Simulation summary

## hexagonal W3MoS8 (space group P-6m2)
r2SCAN + SOC results
remark: The undoped crystal's own electrons and holes change the coefficient by 10 μV/K or more up to 10¹⁸ per cm³ at 900 K, and the second set's often at heavier doping and lower temperature too. Those values hang on the gap, and on giving electrons and holes the same relaxation time. r2SCAN usually makes a gap too narrow
undoped conductivity over relaxation time (c, 600 K): 0.00012 ×10¹⁸ per Ω m s
undoped conductivity over relaxation time (c, 900 K): 0.0052 ×10¹⁸ per Ω m s

## monoclinic TeSe2O6 (space group P2_1/c)
r2SCAN + SOC results
undoped conductivity over relaxation time (best conducting, 900 K): 2.9e-05 ×10¹⁸ per Ω m s
undoped conductivity over relaxation time (second, 900 K): 2.9e-05 ×10¹⁸ per Ω m s
undoped conductivity over relaxation time (third, 900 K): 3.6e-06 ×10¹⁸ per Ω m s

## hexagonal LiTaO2 (space group P6_3/mmc)
r2SCAN + SOC results
undoped conductivity over relaxation time (900 K): 5.4e-05 ×10¹⁸ per Ω m s

## BaSn2S5 (space group Pccn)
r2SCAN + SOC results
undoped conductivity over relaxation time (900 K): 2.8e-05 ×10¹⁸ per Ω m s

## trigonal Bi4SiSe7 (space group P-3m1)
HSE06 + SOC results
undoped conductivity over relaxation time (c, 300 K): 0.0045 ×10¹⁸ per Ω m s
undoped conductivity over relaxation time (c, 600 K): 0.12 ×10¹⁸ per Ω m s
undoped conductivity over relaxation time (c, 900 K): 0.33 ×10¹⁸ per Ω m s

## paraelectric SbSI (space group Pnma)
HSE06 + SOC results
undoped conductivity over relaxation time (a, 900 K): 1.2e-05 ×10¹⁸ per Ω m s
undoped conductivity over relaxation time (b, 900 K): 0.00011 ×10¹⁸ per Ω m s
undoped conductivity over relaxation time (c, 900 K): 5.1e-05 ×10¹⁸ per Ω m s

## gamma′-GaSe
r2SCAN + SOC results
undoped conductivity over relaxation time (a, 600 K): 9.8e-06 ×10¹⁸ per Ω m s
undoped conductivity over relaxation time (c, 600 K): 1.8e-05 ×10¹⁸ per Ω m s

## monoclinic In2Te2S (space group C2/m)
r2SCAN + SOC results
undoped conductivity over relaxation time (600 K): 6.8e-06 ×10¹⁸ per Ω m s

## rhombohedral CaMgTe2 (space group R-3m)
HSE06 + SOC results
undoped conductivity over relaxation time (a, 900 K): 1.3e-05 ×10¹⁸ per Ω m s
undoped conductivity over relaxation time (c, 900 K): 1.7e-05 ×10¹⁸ per Ω m s

## trigonal Sr5Bi2Te2S6 (space group P-3m1)
r2SCAN + SOC results
remark: The undoped crystal's own electrons and holes change the coefficient by 10 μV/K or more up to 10¹⁸ per cm³ at 600 K and up to 10¹⁹ at 900 K, and the second set's often at heavier doping and lower temperature too. Those values, of which some even have their sign reversed, hang on the gap, and on giving electrons and holes the same relaxation time. r2SCAN usually makes a gap too narrow. HSE06 gives these bands a gap of 0.61 eV
undoped conductivity over relaxation time (c, 300 K): 1.8e-07 ×10¹⁸ per Ω m s
undoped conductivity over relaxation time (c, 600 K): 1.3e-05 ×10¹⁸ per Ω m s

## triclinic La4As2O4S5 (space group P1)
r2SCAN + SOC results
undoped conductivity over relaxation time (900 K): 3e-05 ×10¹⁸ per Ω m s

## monoclinic Bi2Se3 (space group P2_1/m)
HSE06 + SOC results
undoped conductivity over relaxation time (300 K): 1.6e-05 ×10¹⁸ per Ω m s

## tetragonal Zn5TeSe4 (space group I-4m2)
HSE06 + SOC results
undoped conductivity over relaxation time (a, 900 K): 4.3e-05 ×10¹⁸ per Ω m s
undoped conductivity over relaxation time (c, 900 K): 3.5e-05 ×10¹⁸ per Ω m s

## AlTi4N3 (space group P63/mmc)
HSE06 + SOC results
undoped conductivity over relaxation time (c, 300 K): 86 ×10¹⁸ per Ω m s
undoped conductivity over relaxation time (c, 600 K): 89 ×10¹⁸ per Ω m s
undoped conductivity over relaxation time (c, 900 K): 93 ×10¹⁸ per Ω m s

## LiSrBi (space group Pnma)
HSE06 + SOC results
undoped conductivity over relaxation time (a, 300 K): 0.00013 ×10¹⁸ per Ω m s
undoped conductivity over relaxation time (a, 600 K): 0.038 ×10¹⁸ per Ω m s
undoped conductivity over relaxation time (a, 900 K): 0.32 ×10¹⁸ per Ω m s
undoped conductivity over relaxation time (b, 300 K): 9.3e-05 ×10¹⁸ per Ω m s
undoped conductivity over relaxation time (b, 600 K): 0.037 ×10¹⁸ per Ω m s
undoped conductivity over relaxation time (b, 900 K): 0.37 ×10¹⁸ per Ω m s

## tetragonal TiFe4Si3 (space group P4/mmm)
HSE06 + SOC results
undoped conductivity over relaxation time (600 K): 0.00042 ×10¹⁸ per Ω m s
undoped conductivity over relaxation time (900 K): 0.031 ×10¹⁸ per Ω m s